Computed values

Crystal	Case	Functional	Remark	Result
AlN (wurtzite), Sc content 16.7% of all cation sites, Sc in alternate (0001) layers only	no applied stress or strain, Al40Sc8N48 cell, mono-domain	HSE06	-	piezoelectric coefficient e33 1.84 C m⁻²; piezoelectric coefficient e31 -0.64 C m⁻²; piezoelectric coefficient e15 -0.30 C m⁻²; piezoelectric modulus e31,f of a laterally clamped film -1.40 C m⁻²
polar Pca2₁ ZrO2 containing Ni on 6.25% of cation sites together with compensating O-site vacancies on 3.12% of O sites	mechanically free, single Zr30Ni2O62 SQS, monodomain, long axis as 1, polarization as 3, sign of P taken from the fluorite reference	HSE06	not checked against measurements	piezoelectric coefficient e33 -0.76 C m⁻²; piezoelectric coefficient e31 -1.13 C m⁻²; piezoelectric coefficient e32 -1.38 C m⁻²; piezoelectric coefficient e15 -0.13 C m⁻²; piezoelectric coefficient e24 0.70 C m⁻²
wurtzite-structure AlN alloyed with In at 25% cation-site occupancy, In atoms filling entire columns along c	no applied stress or strain, Al36In12N48 cell, mono-domain	LDA	not checked against measurements	piezoelectric coefficient e33 1.44 C m⁻²; piezoelectric coefficient e31 -0.63 C m⁻²; piezoelectric coefficient e15 -0.40 C m⁻²; piezoelectric modulus e31,f of a laterally clamped film -1.09 C m⁻²
wurtzite AlN alloyed with La at 33.3% of the cation sites	film orientation (0001), +2% biaxial strain, single quasi-random Al32La16N48 supercell, mono-domain	PBEsol	not checked against measurements	piezoelectric coefficient e33 1.51 C m⁻²; piezoelectric coefficient e31 -0.78 C m⁻²; piezoelectric coefficient e15 -0.66 C m⁻²; piezoelectric modulus e31,f of a laterally clamped film -1.46 C m⁻²
wurtzite AlN alloyed with Sc at 37.5% of the cation sites	σ = 0, monodomain, single SQS configuration, Al30Sc18N48	r2SCAN	-	piezoelectric coefficient e33 2.47 C m⁻²; piezoelectric coefficient e31 -0.72 C m⁻²; piezoelectric coefficient e15 -0.23 C m⁻²; piezoelectric modulus e31,f of a laterally clamped film -2.40 C m⁻²
polar Pca2₁ ZrO2 containing Al on 6.25% of cation sites together with compensating O-site vacancies on 1.56% of O sites	mechanically free, single Zr30Al2O63 SQS, monodomain, long axis as 1, polarization as 3, sign of P taken from the fluorite reference	r2SCAN	not checked against measurements; functionals disagree widely	piezoelectric coefficient e33 -1.07 C m⁻²
wurtzite-structure GaN containing 4.17 at.% beryllium and 4.17 at.% tin relative to total cations	σ = 0, monodomain, single SQS configuration, Ga44Be2Sn2N48	PBEsol	not checked against measurements	piezoelectric coefficient e33 0.76 C m⁻²; piezoelectric coefficient e31 -0.43 C m⁻²; piezoelectric coefficient e15 -0.29 C m⁻²; piezoelectric modulus e31,f of a laterally clamped film -0.62 C m⁻²
polar orthorhombic (Pca21) ZrO2 with S on 3.12% of the anion sites	fully relaxed Zr32O62S2 supercell, single-domain, x_1 along the long axis and x_3 along P, with P referenced to fluorite	HSE06	not checked against measurements	piezoelectric coefficient e33 -1.52 C m⁻²; piezoelectric coefficient e31 -1.85 C m⁻²; piezoelectric coefficient e32 -1.87 C m⁻²; piezoelectric coefficient e15 -0.30 C m⁻²; piezoelectric coefficient e24 0.65 C m⁻²